Relaxed structures from a DFT study of Ru(chd)(CO)3 adsorbed on Ru(10-15) precovered with 1.2 chd per nm²

They can include metastable forms and reference structures, such as a clean host or a free molecule. Learned potentials proposed many of the starting structures, and made any amorphous part.

A slab (C21H24O3Ru101), relaxed in rev-vdW-DF2 with the first 50 atoms held:
149
Lattice="14.2115 0 0 -6.4626 11.9131 0 0 0 27.5" pbc="T T F"
Ru 7.378 0.919 6
Ru 6.086 3.301 6
Ru 4.793 5.684 6
Ru 3.501 8.067 6
Ru 2.208 10.449 6
Ru 0.273 0.148 6.134
Ru -1.02 2.53 6.134
Ru -2.312 4.913 6.134
Ru -3.605 7.296 6.134
Ru -4.897 9.678 6.134
Ru 4.793 1.058 6.803
Ru 3.501 3.441 6.803
Ru 2.208 5.824 6.803
Ru 0.916 8.206 6.803
Ru -0.377 10.589 6.803
Ru 11.899 0.287 6.937
Ru 10.607 2.67 6.937
Ru 9.314 5.053 6.937
Ru 8.022 7.435 6.937
Ru 6.729 9.818 6.937
Ru 2.208 1.198 7.607
Ru 0.916 3.581 7.607
Ru -0.377 5.963 7.607
Ru -1.669 8.346 7.607
Ru -2.962 10.729 7.607
Ru 9.314 0.427 7.741
Ru 8.022 2.81 7.741
Ru 6.729 5.192 7.741
Ru 5.437 7.575 7.741
Ru 4.144 9.957 7.741
Ru -0.377 1.338 8.41
Ru -1.669 3.72 8.41
Ru -2.962 6.103 8.41
Ru -4.254 8.485 8.41
Ru -5.547 10.868 8.41
Ru 6.729 0.567 8.544
Ru 5.437 2.949 8.544
Ru 4.144 5.332 8.544
Ru 2.852 7.714 8.544
Ru 1.559 10.097 8.544
Ru 11.25 1.477 9.214
Ru 9.957 3.86 9.214
Ru 8.665 6.242 9.214
Ru 7.372 8.625 9.214
Ru 6.08 11.008 9.214
Ru 4.144 0.706 9.348
Ru 2.852 3.089 9.348
Ru 1.559 5.471 9.348
Ru 0.267 7.854 9.348
Ru -1.026 10.237 9.348
Ru 8.667 1.612 10.013
Ru 7.371 4.005 10.012
Ru 6.081 6.386 10.018
Ru 4.792 8.76 10.007
Ru 3.495 11.152 10.006
Ru 1.568 0.85 10.132
Ru 0.274 3.24 10.134
Ru -1.014 5.615 10.134
Ru -2.315 7.997 10.126
Ru -3.605 10.379 10.125
Ru 6.082 1.76 10.768
Ru 4.787 4.143 10.79
Ru 3.499 6.516 10.795
Ru 2.192 8.911 10.799
Ru 0.904 11.28 10.811
Ru 13.174 0.989 10.917
Ru 10.59 5.746 10.943
Ru 8.002 10.508 10.931
Ru 11.878 3.365 10.954
Ru 9.307 8.13 10.953
Ru 3.475 1.891 11.631
Ru -0.402 9.021 11.605
Ru -1.704 11.419 11.577
Ru 10.592 1.124 11.696
Ru 9.284 3.49 11.707
Ru 2.192 4.26 11.67
Ru 7.99 5.88 11.719
Ru 0.889 6.652 11.656
Ru 6.709 8.262 11.733
Ru 5.396 10.646 11.716
Ru 0.891 2.009 12.34
Ru -0.421 4.429 12.337
Ru -1.682 6.781 12.32
Ru -4.295 11.548 12.313
Ru -2.982 9.196 12.37
Ru 8.011 1.307 12.518
Ru 6.673 3.628 12.476
Ru 5.366 5.982 12.487
Ru 4.085 8.39 12.474
Ru 2.883 10.758 12.521
Ru 12.603 2.175 13.148
Ru 9.991 6.983 13.136
Ru 8.668 9.334 13.089
Ru 7.375 11.688 13.105
Ru 11.264 4.604 13.162
Ru 2.885 6.219 13.232
Ru 1.603 8.53 13.236
Ru 5.443 1.419 13.268
Ru 4.149 3.824 13.307
Ru 0.283 10.943 13.374
C 2.002 11.788 14.138
H 1.208 2.33 14.377
H 8.465 4.179 14.387
O -2.335 9.836 14.445
C -1.375 10.605 14.431
C 4.826 1.987 15.043
C 6.464 11.784 15.108
O 8.987 0.243 15.162
C 12.454 1.239 15.181
C -0.844 2.334 15.209
C 10.461 4.355 15.214
C -3.424 6.834 15.196
C 9.373 7.031 15.216
H 5.724 10.982 15.172
C 7.861 11.513 15.229
C 0.65 2.094 15.337
C 8.952 4.498 15.333
C -2.891 5.482 15.262
H 7.444 6.063 15.323
H 11.393 1.382 15.412
O 4.175 2.974 15.403
H -2.742 7.669 15.37
H 2.07 0.464 15.5
H 9.033 8.04 15.498
H 8.138 10.487 15.516
Ru 5.716 0.257 15.563
H -1.203 3.278 15.624
H 10.862 3.403 15.568
H -1.843 5.369 15.556
C 8.471 5.913 15.696
C 1.025 0.673 15.777
H 1.095 2.835 16.024
H 8.592 3.778 16.089
H 0.945 10.03 16.63
H -1.251 8.881 16.707
H 8.419 6.002 16.8
H 0.968 0.627 16.885
H -3.188 10.136 16.895
C 0.053 10.56 16.976
C 4.303 0.073 17.221
H 3.412 0.701 17.157
C -1.112 9.705 17.422
C 0.238 11.871 17.479
H 7.689 0.408 17.576
C 5.506 0.732 17.642
C -2.405 10.534 17.559
H 5.537 1.781 17.94
H -0.848 9.233 18.386
H -2.806 10.472 18.588

A slab (C21H24O3Ru101), relaxed in rev-vdW-DF2 with the first 50 atoms held:
149
Lattice="14.2115 0 0 -6.4626 11.9131 0 0 0 27.5" pbc="T T F"
Ru 7.378 0.919 6
Ru 6.086 3.301 6
Ru 4.793 5.684 6
Ru 3.501 8.067 6
Ru 2.208 10.449 6
Ru 0.273 0.148 6.134
Ru -1.02 2.53 6.134
Ru -2.312 4.913 6.134
Ru -3.605 7.296 6.134
Ru -4.897 9.678 6.134
Ru 4.793 1.058 6.803
Ru 3.501 3.441 6.803
Ru 2.208 5.824 6.803
Ru 0.916 8.206 6.803
Ru -0.377 10.589 6.803
Ru 11.899 0.287 6.937
Ru 10.607 2.67 6.937
Ru 9.314 5.053 6.937
Ru 8.022 7.435 6.937
Ru 6.729 9.818 6.937
Ru 2.208 1.198 7.607
Ru 0.916 3.581 7.607
Ru -0.377 5.963 7.607
Ru -1.669 8.346 7.607
Ru -2.962 10.729 7.607
Ru 9.314 0.427 7.741
Ru 8.022 2.81 7.741
Ru 6.729 5.192 7.741
Ru 5.437 7.575 7.741
Ru 4.144 9.957 7.741
Ru -0.377 1.338 8.41
Ru -1.669 3.72 8.41
Ru -2.962 6.103 8.41
Ru -4.254 8.485 8.41
Ru -5.547 10.868 8.41
Ru 6.729 0.567 8.544
Ru 5.437 2.949 8.544
Ru 4.144 5.332 8.544
Ru 2.852 7.714 8.544
Ru 1.559 10.097 8.544
Ru 11.25 1.477 9.214
Ru 9.957 3.86 9.214
Ru 8.665 6.242 9.214
Ru 7.372 8.625 9.214
Ru 6.08 11.008 9.214
Ru 4.144 0.706 9.348
Ru 2.852 3.089 9.348
Ru 1.559 5.471 9.348
Ru 0.267 7.854 9.348
Ru -1.026 10.237 9.348
Ru 8.666 1.623 10.014
Ru 7.382 3.996 10.007
Ru 6.08 6.386 10.012
Ru 4.794 8.769 10.013
Ru 3.49 11.152 10.01
Ru 1.574 0.848 10.134
Ru 0.271 3.231 10.123
Ru -1.017 5.614 10.126
Ru -2.308 7.996 10.13
Ru -3.601 10.387 10.133
Ru 6.08 1.753 10.795
Ru 4.784 4.144 10.798
Ru 3.481 6.512 10.811
Ru 2.214 8.914 10.771
Ru 0.908 11.29 10.797
Ru 13.179 0.979 10.939
Ru 10.586 5.745 10.935
Ru 9.299 8.133 10.92
Ru 11.89 3.363 10.952
Ru 8.004 10.511 10.953
Ru 2.182 4.252 11.603
Ru 0.881 6.651 11.586
Ru -0.406 9.045 11.628
Ru 10.576 1.117 11.716
Ru 3.472 1.893 11.652
Ru 9.295 3.498 11.734
Ru 7.98 5.883 11.718
Ru 6.716 8.265 11.692
Ru 5.411 10.654 11.698
Ru -1.686 11.407 11.662
Ru 0.905 2.014 12.317
Ru -1.705 6.777 12.314
Ru -2.986 9.156 12.339
Ru -4.296 11.573 12.338
Ru -0.406 4.411 12.365
Ru 7.952 1.221 12.484
Ru 6.674 3.617 12.474
Ru 5.422 5.971 12.464
Ru 4.16 8.425 12.506
Ru 2.782 10.797 12.473
Ru 12.572 2.205 13.137
Ru 11.26 4.569 13.09
Ru 9.978 6.929 13.112
Ru 8.728 9.32 13.149
Ru 5.464 1.457 13.229
Ru 4.205 3.798 13.237
Ru 7.376 11.742 13.159
Ru 1.56 8.573 13.262
Ru 0.273 10.984 13.298
Ru 2.836 6.156 13.378
H 4.531 11.275 14.345
C 1.283 5.655 14.409
H -2.658 9.493 14.371
O 0.302 4.943 14.522
C 3.586 7.671 14.622
O 4.643 8.275 14.784
C 0.769 9.076 14.983
C 9.125 6.982 15.123
C -0.863 1.989 15.215
C 11.939 2.208 15.213
H 8.411 6.159 15.206
C 10.532 6.755 15.231
C 8.619 8.339 15.181
C -4.71 9.46 15.207
C 6.525 11.429 15.184
C 13.864 0.63 15.272
H 9.995 1.263 15.264
C -3.209 9.259 15.336
C 5.018 11.591 15.294
H -0.171 2.811 15.408
H 7.554 8.463 15.412
O 0.132 10.043 15.401
H 11.608 3.217 15.504
H 10.843 5.736 15.51
H -1.742 7.672 15.547
H 6.907 10.461 15.513
H 0.692 0.499 15.586
Ru 1.825 7.425 15.566
H -5.096 10.39 15.631
C 11.012 1.096 15.659
C -2.801 7.853 15.793
H -2.781 10.02 16.011
H 4.646 10.872 16.046
H 10.937 1.174 16.762
H 2.677 4.935 16.767
H -2.884 7.81 16.899
C 2.599 5.972 17.11
H 4.707 6.321 17.075
H 2.321 9.666 17.269
C 2.408 8.58 17.381
H 4.55 8.6 17.447
H 0.418 5.795 17.465
C 1.298 6.44 17.454
C 1.19 7.859 17.588
C 3.85 6.551 17.727
H 0.226 8.352 17.726
C 3.718 8.07 17.934
H 4.048 6.036 18.686
H 3.772 8.326 19.009

A slab (C21H24O3Ru101), relaxed in rev-vdW-DF2 with the first 50 atoms held:
149
Lattice="14.2115 0 0 -6.4626 11.9131 0 0 0 27.5" pbc="T T F"
Ru 7.378 0.919 6
Ru 6.086 3.301 6
Ru 4.793 5.684 6
Ru 3.501 8.067 6
Ru 2.208 10.449 6
Ru 0.273 0.148 6.134
Ru -1.02 2.53 6.134
Ru -2.312 4.913 6.134
Ru -3.605 7.296 6.134
Ru -4.897 9.678 6.134
Ru 4.793 1.058 6.803
Ru 3.501 3.441 6.803
Ru 2.208 5.824 6.803
Ru 0.916 8.206 6.803
Ru -0.377 10.589 6.803
Ru 11.899 0.287 6.937
Ru 10.607 2.67 6.937
Ru 9.314 5.053 6.937
Ru 8.022 7.435 6.937
Ru 6.729 9.818 6.937
Ru 2.208 1.198 7.607
Ru 0.916 3.581 7.607
Ru -0.377 5.963 7.607
Ru -1.669 8.346 7.607
Ru -2.962 10.729 7.607
Ru 9.314 0.427 7.741
Ru 8.022 2.81 7.741
Ru 6.729 5.192 7.741
Ru 5.437 7.575 7.741
Ru 4.144 9.957 7.741
Ru -0.377 1.338 8.41
Ru -1.669 3.72 8.41
Ru -2.962 6.103 8.41
Ru -4.254 8.485 8.41
Ru -5.547 10.868 8.41
Ru 6.729 0.567 8.544
Ru 5.437 2.949 8.544
Ru 4.144 5.332 8.544
Ru 2.852 7.714 8.544
Ru 1.559 10.097 8.544
Ru 11.25 1.477 9.214
Ru 9.957 3.86 9.214
Ru 8.665 6.242 9.214
Ru 7.372 8.625 9.214
Ru 6.08 11.008 9.214
Ru 4.144 0.706 9.348
Ru 2.852 3.089 9.348
Ru 1.559 5.471 9.348
Ru 0.267 7.854 9.348
Ru -1.026 10.237 9.348
Ru 8.653 1.613 10.013
Ru 7.37 4.001 10.017
Ru 6.079 6.388 10.017
Ru 4.786 8.785 10.026
Ru 3.491 11.158 10.028
Ru 1.573 0.848 10.123
Ru 0.275 3.231 10.124
Ru -1.018 5.61 10.118
Ru -2.306 7.998 10.129
Ru -3.601 10.377 10.12
Ru 6.08 1.754 10.797
Ru 4.782 4.148 10.766
Ru 3.498 6.507 10.767
Ru 2.199 8.881 10.792
Ru 0.908 11.283 10.792
Ru 11.888 3.352 10.924
Ru 10.593 5.745 10.942
Ru 9.297 8.134 10.916
Ru 13.169 0.981 10.975
Ru 8.003 10.507 10.958
Ru 3.476 1.889 11.635
Ru 2.191 4.272 11.646
Ru 0.878 6.639 11.633
Ru -0.404 9.031 11.647
Ru 9.242 3.547 11.716
Ru 7.977 5.896 11.709
Ru 6.718 8.254 11.699
Ru -1.702 11.418 11.652
Ru 10.6 1.123 11.77
Ru 5.404 10.649 11.811
Ru 0.882 2.031 12.34
Ru -0.408 4.392 12.347
Ru -1.694 6.76 12.339
Ru -2.976 9.143 12.331
Ru -4.274 11.569 12.322
Ru 6.62 3.634 12.482
Ru 5.397 5.991 12.456
Ru 4.083 8.339 12.502
Ru 2.768 10.757 12.543
Ru 7.968 1.223 12.596
Ru 11.358 4.577 13.095
Ru 9.97 6.945 13.12
Ru 8.73 9.327 13.137
Ru 7.485 11.718 13.136
Ru 5.458 1.417 13.231
Ru 12.638 2.179 13.199
Ru 1.528 8.552 13.235
Ru 0.266 10.954 13.246
Ru 4.165 3.785 13.334
Ru 2.836 6.157 13.317
C 9.701 2.047 13.427
C 4.648 10.323 13.693
O 9.736 3.313 13.832
O 4.779 9.307 14.416
H -2.752 9.566 14.447
Ru 10.504 0.402 14.473
C 12.574 0.738 14.609
H 1.836 3.135 14.666
H 8.19 6.377 15.115
C 8.938 7.176 15.095
C 8.469 8.548 15.181
C -4.812 9.627 15.224
O 13.395 0.169 15.344
C 3.799 6.05 15.317
C 10.323 6.88 15.275
C 4.494 4.769 15.369
H 4.398 6.957 15.444
H 7.408 8.728 15.389
C -3.326 9.365 15.399
C 3.8 3.543 15.493
C 2.384 6.1 15.461
H 2.659 10.006 15.511
H 0.743 11.585 15.519
H 7.699 1.921 15.584
C 2.285 3.515 15.609
H 5.573 4.789 15.55
H 0.598 4.882 15.576
H 10.572 5.851 15.569
H -5.181 10.591 15.58
H -1.935 7.721 15.674
H 1.95 7.052 15.789
C 2.804 11.043 15.831
H 4.347 2.683 15.891
C 1.638 4.873 15.946
C -2.995 7.945 15.875
H 9.992 2.765 16.126
H -2.896 10.111 16.092
C 9.741 1.703 16.191
C 1.559 11.783 16.253
C 8.276 1.381 16.356
H 1.999 2.767 16.368
C 4.057 11.352 16.442
C 10.756 0.828 16.642
H 4.834 10.609 16.621
H 11.725 1.187 16.988
H 1.575 4.967 17.049
H -3.127 7.907 16.976
H 1.205 11.368 17.215
H 7.937 1.772 17.334

A slab (C21H24O3Ru101), relaxed in rev-vdW-DF2 with the first 50 atoms held:
149
Lattice="14.2115 0 0 -6.4626 11.9131 0 0 0 27.5" pbc="T T F"
Ru 7.378 0.919 6
Ru 6.086 3.301 6
Ru 4.793 5.684 6
Ru 3.501 8.067 6
Ru 2.208 10.449 6
Ru 0.273 0.148 6.134
Ru -1.02 2.53 6.134
Ru -2.312 4.913 6.134
Ru -3.605 7.296 6.134
Ru -4.897 9.678 6.134
Ru 4.793 1.058 6.803
Ru 3.501 3.441 6.803
Ru 2.208 5.824 6.803
Ru 0.916 8.206 6.803
Ru -0.377 10.589 6.803
Ru 11.899 0.287 6.937
Ru 10.607 2.67 6.937
Ru 9.314 5.053 6.937
Ru 8.022 7.435 6.937
Ru 6.729 9.818 6.937
Ru 2.208 1.198 7.607
Ru 0.916 3.581 7.607
Ru -0.377 5.963 7.607
Ru -1.669 8.346 7.607
Ru -2.962 10.729 7.607
Ru 9.314 0.427 7.741
Ru 8.022 2.81 7.741
Ru 6.729 5.192 7.741
Ru 5.437 7.575 7.741
Ru 4.144 9.957 7.741
Ru -0.377 1.338 8.41
Ru -1.669 3.72 8.41
Ru -2.962 6.103 8.41
Ru -4.254 8.485 8.41
Ru -5.547 10.868 8.41
Ru 6.729 0.567 8.544
Ru 5.437 2.949 8.544
Ru 4.144 5.332 8.544
Ru 2.852 7.714 8.544
Ru 1.559 10.097 8.544
Ru 11.25 1.477 9.214
Ru 9.957 3.86 9.214
Ru 8.665 6.242 9.214
Ru 7.372 8.625 9.214
Ru 6.08 11.008 9.214
Ru 4.144 0.706 9.348
Ru 2.852 3.089 9.348
Ru 1.559 5.471 9.348
Ru 0.267 7.854 9.348
Ru -1.026 10.237 9.348
Ru 8.662 1.618 10.013
Ru 7.379 3.992 10.017
Ru 6.089 6.385 10.026
Ru 4.784 8.768 10.01
Ru 3.49 11.168 10.014
Ru 1.562 0.848 10.123
Ru 0.277 3.213 10.115
Ru -1.019 5.613 10.115
Ru -2.311 7.996 10.117
Ru -3.6 10.38 10.13
Ru 6.078 1.755 10.808
Ru 4.787 4.14 10.789
Ru 3.486 6.515 10.81
Ru 2.198 8.897 10.8
Ru 0.91 11.29 10.809
Ru 13.166 0.973 10.936
Ru 10.6 5.752 10.937
Ru 9.302 8.128 10.944
Ru 8.001 10.52 10.915
Ru 11.881 3.361 10.97
Ru 3.456 1.882 11.639
Ru 2.156 4.279 11.613
Ru 0.884 6.647 11.613
Ru -0.406 9.031 11.635
Ru 6.682 8.271 11.719
Ru 5.428 10.637 11.685
Ru -1.703 11.418 11.651
Ru 10.569 1.123 11.814
Ru 9.287 3.516 11.81
Ru 7.96 5.891 11.753
Ru 0.876 2.043 12.331
Ru -0.346 4.401 12.302
Ru -1.691 6.806 12.337
Ru -2.989 9.148 12.338
Ru -4.285 11.532 12.336
Ru 7.921 1.251 12.525
Ru 6.613 3.614 12.487
Ru 5.403 6.021 12.462
Ru 4.121 8.401 12.452
Ru 2.807 10.73 12.499
Ru 10.057 6.997 13.1
Ru 8.671 9.334 13.121
Ru 7.43 11.728 13.144
Ru 5.442 1.421 13.236
Ru 12.568 2.263 13.19
Ru 4.13 3.756 13.245
Ru 11.349 4.606 13.164
Ru 0.261 10.941 13.234
Ru 1.515 8.573 13.257
Ru 2.934 6.229 13.408
C 9.359 4.464 13.586
C 10.248 0.777 13.773
O 8.64 5.492 13.952
O 3.699 11.578 14.336
H 2.415 0.07 14.446
Ru 10.061 2.697 14.596
C 12.076 3.259 14.906
H 0.002 5.821 14.996
H 1.156 3.83 15.087
C 3.107 4.747 15.11
C 1.727 7.104 15.12
H 6.85 8.847 15.106
C 7.611 9.634 15.096
C 0.355 0.164 15.224
H 3.713 3.794 15.246
H 1.185 8.09 15.245
C 7.16 11.009 15.189
C 8.989 9.313 15.284
C 3.856 5.948 15.398
C 3.137 7.168 15.412
H 6.101 11.197 15.399
C -4.624 11.793 15.398
H 7.437 3.352 15.525
H 4.938 5.93 15.545
H 0.005 1.137 15.58
C 0.898 5.931 15.627
H 3.649 8.12 15.566
H 9.217 8.284 15.592
H 8.146 0.884 15.693
C 1.693 4.602 15.66
H -3.258 10.131 15.687
O -1.498 3.592 15.869
C -4.316 10.37 15.88
C 8.395 3.056 15.962
H 2.279 0.62 16.09
C 8.787 1.691 16.057
H 9.236 5.032 16.092
C 9.414 3.984 16.346
H 10.532 0.481 16.381
C 10.133 1.49 16.501
H 0.532 6.172 16.643
H 1.759 4.231 16.701
H -4.455 10.339 16.981
H 11.135 4.407 17.545
C 10.257 3.747 17.572
H 11.784 2.2 17.668
C 10.688 2.278 17.66
H 9.664 4.045 18.456
H 10.332 1.809 18.596

A slab (C21H24O3Ru101), relaxed in rev-vdW-DF2 with the first 50 atoms held:
149
Lattice="14.2115 0 0 -6.4626 11.9131 0 0 0 27.5" pbc="T T F"
Ru 7.378 0.919 6
Ru 6.086 3.301 6
Ru 4.793 5.684 6
Ru 3.501 8.067 6
Ru 2.208 10.449 6
Ru 0.273 0.148 6.134
Ru -1.02 2.53 6.134
Ru -2.312 4.913 6.134
Ru -3.605 7.296 6.134
Ru -4.897 9.678 6.134
Ru 4.793 1.058 6.803
Ru 3.501 3.441 6.803
Ru 2.208 5.824 6.803
Ru 0.916 8.206 6.803
Ru -0.377 10.589 6.803
Ru 11.899 0.287 6.937
Ru 10.607 2.67 6.937
Ru 9.314 5.053 6.937
Ru 8.022 7.435 6.937
Ru 6.729 9.818 6.937
Ru 2.208 1.198 7.607
Ru 0.916 3.581 7.607
Ru -0.377 5.963 7.607
Ru -1.669 8.346 7.607
Ru -2.962 10.729 7.607
Ru 9.314 0.427 7.741
Ru 8.022 2.81 7.741
Ru 6.729 5.192 7.741
Ru 5.437 7.575 7.741
Ru 4.144 9.957 7.741
Ru -0.377 1.338 8.41
Ru -1.669 3.72 8.41
Ru -2.962 6.103 8.41
Ru -4.254 8.485 8.41
Ru -5.547 10.868 8.41
Ru 6.729 0.567 8.544
Ru 5.437 2.949 8.544
Ru 4.144 5.332 8.544
Ru 2.852 7.714 8.544
Ru 1.559 10.097 8.544
Ru 11.25 1.477 9.214
Ru 9.957 3.86 9.214
Ru 8.665 6.242 9.214
Ru 7.372 8.625 9.214
Ru 6.08 11.008 9.214
Ru 4.144 0.706 9.348
Ru 2.852 3.089 9.348
Ru 1.559 5.471 9.348
Ru 0.267 7.854 9.348
Ru -1.026 10.237 9.348
Ru 8.673 1.623 10.016
Ru 7.378 4.008 10.019
Ru 6.091 6.395 10.035
Ru 4.782 8.764 9.995
Ru 3.49 11.154 10.017
Ru 1.566 0.842 10.143
Ru 0.276 3.233 10.132
Ru -1.019 5.622 10.122
Ru -2.321 7.995 10.118
Ru -3.611 10.385 10.124
Ru 6.071 1.762 10.798
Ru 4.789 4.142 10.767
Ru 3.491 6.521 10.784
Ru 2.205 8.897 10.768
Ru 0.917 11.286 10.776
Ru 13.176 1.011 10.908
Ru 11.878 3.371 10.944
Ru 10.586 5.741 10.928
Ru 8.017 10.466 10.898
Ru 9.293 8.134 10.963
Ru 3.484 1.904 11.623
Ru 2.159 4.265 11.617
Ru -0.413 9.006 11.614
Ru -1.681 11.425 11.628
Ru 10.606 1.127 11.701
Ru 9.284 3.501 11.738
Ru 7.997 5.892 11.721
Ru 0.89 6.641 11.654
Ru 6.713 8.282 11.726
Ru 5.384 10.619 11.741
Ru -0.437 4.408 12.338
Ru -1.73 6.782 12.34
Ru -2.979 9.172 12.333
Ru 0.887 2.041 12.358
Ru 4.116 8.391 12.446
Ru 7.946 1.268 12.476
Ru 6.683 3.614 12.463
Ru 5.372 6.001 12.484
Ru -4.224 11.567 12.458
Ru 2.836 10.825 12.567
Ru 12.568 2.232 13.124
Ru 11.271 4.599 13.086
Ru 10.021 6.978 13.131
Ru 7.225 11.686 13.052
Ru 1.562 8.583 13.215
Ru 8.724 9.363 13.221
Ru 5.455 1.428 13.261
Ru 4.174 3.797 13.3
Ru 2.795 6.234 13.309
Ru 0.218 10.924 13.255
C 2.98 0.236 14.243
H 8.754 1.578 14.26
H 5.986 6.112 14.413
C 3.307 11.53 14.606
O 4.032 0.708 14.688
H 4.394 11.617 14.671
C 13.487 0.745 14.754
C 2.791 10.211 14.837
H 8.65 6.819 14.932
C 9.111 7.834 15.003
H -2.914 9.641 15.015
Ru -5.272 11.717 15.004
C 9.001 0.831 15.088
H 7.059 8.608 15.125
H 3.498 9.414 15.08
C 1.371 9.999 15.102
C 8.117 8.868 15.249
O 12.78 1.573 15.315
C 4.989 4.326 15.304
C 2.672 5.252 15.31
C 0.549 11.187 15.323
C 3.583 4.13 15.38
H 1.604 5.04 15.417
C 5.567 5.727 15.399
C 3.165 6.588 15.441
H -3.04 7.253 15.471
H 1.05 9.053 15.568
H 9.678 1.461 15.694
H 3.185 3.156 15.678
H 5.63 3.518 15.664
H 4.958 7.779 15.723
H 2.455 7.328 15.824
H -0.427 10.993 15.792
C 7.73 0.493 15.867
H 7.049 1.362 15.878
C 4.583 6.766 15.944
C -3.843 7.904 15.867
H 6.483 5.706 16.017
C -3.324 9.337 15.999
C 8.423 9.935 16.195
C 1.346 1.09 16.354
C -4.429 10.267 16.476
H -2.481 9.37 16.708
H 8.005 0.295 16.923
H 10.109 7.5 16.868
H 7.623 10.27 16.861
H 4.557 6.675 17.049
O 1.452 1.916 17.164
H -4.232 10.784 17.417

A slab (C21H24O3Ru101), relaxed in rev-vdW-DF2 with the first 50 atoms held:
149
Lattice="14.2115 0 0 -6.4626 11.9131 0 0 0 27.5" pbc="T T F"
Ru 7.378 0.919 6
Ru 6.086 3.301 6
Ru 4.793 5.684 6
Ru 3.501 8.067 6
Ru 2.208 10.449 6
Ru 0.273 0.148 6.134
Ru -1.02 2.53 6.134
Ru -2.312 4.913 6.134
Ru -3.605 7.296 6.134
Ru -4.897 9.678 6.134
Ru 4.793 1.058 6.803
Ru 3.501 3.441 6.803
Ru 2.208 5.824 6.803
Ru 0.916 8.206 6.803
Ru -0.377 10.589 6.803
Ru 11.899 0.287 6.937
Ru 10.607 2.67 6.937
Ru 9.314 5.053 6.937
Ru 8.022 7.435 6.937
Ru 6.729 9.818 6.937
Ru 2.208 1.198 7.607
Ru 0.916 3.581 7.607
Ru -0.377 5.963 7.607
Ru -1.669 8.346 7.607
Ru -2.962 10.729 7.607
Ru 9.314 0.427 7.741
Ru 8.022 2.81 7.741
Ru 6.729 5.192 7.741
Ru 5.437 7.575 7.741
Ru 4.144 9.957 7.741
Ru -0.377 1.338 8.41
Ru -1.669 3.72 8.41
Ru -2.962 6.103 8.41
Ru -4.254 8.485 8.41
Ru -5.547 10.868 8.41
Ru 6.729 0.567 8.544
Ru 5.437 2.949 8.544
Ru 4.144 5.332 8.544
Ru 2.852 7.714 8.544
Ru 1.559 10.097 8.544
Ru 11.25 1.477 9.214
Ru 9.957 3.86 9.214
Ru 8.665 6.242 9.214
Ru 7.372 8.625 9.214
Ru 6.08 11.008 9.214
Ru 4.144 0.706 9.348
Ru 2.852 3.089 9.348
Ru 1.559 5.471 9.348
Ru 0.267 7.854 9.348
Ru -1.026 10.237 9.348
Ru 8.662 1.623 10.02
Ru 7.373 4.003 9.999
Ru 6.084 6.384 9.999
Ru 4.787 8.773 9.997
Ru 3.494 11.141 10.022
Ru 1.575 0.857 10.126
Ru 0.268 3.229 10.114
Ru -1.032 5.609 10.119
Ru -2.311 7.993 10.13
Ru -3.598 10.384 10.121
Ru 6.094 1.762 10.811
Ru 4.785 4.14 10.784
Ru 3.481 6.522 10.783
Ru 2.203 8.899 10.774
Ru 0.918 11.291 10.786
Ru 13.17 0.995 10.938
Ru 11.877 3.353 10.944
Ru 10.589 5.738 10.946
Ru 9.3 8.135 10.926
Ru 8.011 10.507 10.94
Ru 3.483 1.881 11.649
Ru 2.152 4.266 11.636
Ru 0.843 6.627 11.611
Ru -0.402 9.02 11.618
Ru -1.696 11.435 11.631
Ru 10.602 1.076 11.7
Ru 7.985 5.905 11.71
Ru 6.703 8.265 11.697
Ru 5.418 10.645 11.729
Ru 9.25 3.53 11.794
Ru 0.849 2.015 12.344
Ru -0.427 4.39 12.333
Ru -1.707 6.764 12.339
Ru -2.972 9.153 12.332
Ru -4.308 11.592 12.326
Ru 5.409 6.016 12.43
Ru 4.134 8.364 12.488
Ru 2.822 10.755 12.474
Ru 8.094 1.226 12.609
Ru 6.71 3.691 12.556
Ru 12.535 2.18 13.123
Ru 11.302 4.567 13.121
Ru 9.974 6.963 13.13
Ru 8.735 9.389 13.138
Ru 7.396 11.751 13.078
Ru 4.077 3.822 13.215
Ru 2.845 6.207 13.235
Ru 1.533 8.543 13.241
Ru 0.247 10.866 13.221
Ru 5.531 1.494 13.365
C 9.394 2.622 13.638
O 10.599 2.747 14.166
H -2.608 9.677 14.312
C 5.916 3.427 14.48
C 6.871 0.616 14.642
H 5.777 7.702 14.584
C 4.743 8.088 14.578
H 3.163 10.772 14.621
Ru 7.638 2.475 14.927
C 3.768 7.051 15.006
H 5.367 10.123 15.035
O 5.057 4.097 15.12
C 8.869 7.585 15.112
C -4.652 9.961 15.123
H 8.043 6.869 15.154
C 8.525 8.982 15.238
C 10.227 7.149 15.264
C 2.435 7.526 15.274
C 2.124 8.939 15.256
C -3.193 9.568 15.278
O 0.45 11.456 15.294
C 4.644 9.371 15.398
C 3.237 9.964 15.413
H -4.9 10.986 15.413
H 4.124 6.163 15.542
H 10.37 6.125 15.626
H -1.96 7.82 15.636
H 7.518 9.258 15.561
H 1.716 6.845 15.74
C -2.994 8.151 15.822
H 1.191 9.206 15.764
H 8.411 5.088 15.889
H -2.674 10.304 15.918
H 10.678 4.057 16.13
C 8.524 4.073 16.272
H 10.802 1.77 16.361
H 4.926 9.121 16.444
H 3.079 10.527 16.35
H 8.722 0.412 16.596
C 8.697 1.501 16.659
C 9.889 3.7 16.807
C 7.364 3.484 16.856
H -3.131 8.182 16.922
C 10.001 2.179 16.995
H 6.43 4.024 17.013
C 7.456 2.08 17.068
H 6.597 1.491 17.394
H 10.037 4.231 17.765
H 10.266 1.928 18.039
